Nb3Co8NiGa4 [Pm-3m]; PBE; V/N: 12.8 Å^3/atom
PtNiCuAl3 [P3m1, #156]; PBE; density of electronic states g(E) within roughly 0.2 eV on either side of the Fermi level: 0.252 states/eV per atom
Pb2HfTiO6 [Fm-3m, #225]; r2SCAN; directionally averaged hole effective mass (harmonic mean): 0.469 m0
TaInSe2 [P-6m2, #187]; PBEsol; density of electronic states g(E) within roughly 0.2 eV on either side of the Fermi level: 0.369 states/eV per atom; mean Fermi speed: 4.904 10⁵ m/s
FePt3Ni2 [P2/m, #10], +0.8% biaxial strain parallel to (001); PBEsol; a: 7.794 Å; unit-cell edge length b: 2.699 Å; c lattice constant: 8.014 Å; theoretical density: 15.95 g/cc; mean nearest-neighbour distance: 2.616 Å; shortest Pt nearest-neighbour distance: 2.610 Å
NiWO4 [P2/c, #13], uniaxial [100] strain of +3%; BLYP (remark: not the ground state); magnetic moment per atom: 0.33 μ_B/atom
Pt3PdGeSi3 [Pm], -3.6% uniaxial strain along [010]; PBEsol; a: 5.691 Å; unit-cell edge length b: 3.463 Å; c lattice constant: 6.103 Å; theoretical density: 11.72 g/cc; mean nearest-neighbour distance: 2.449 Å; shortest Pt nearest-neighbour distance: 2.426 Å
SrBaTi2O6 [P4/mmm, #123]; PBE; lowest optical phonon frequency at Γ (imaginary shown as negative): -196.4 cm⁻¹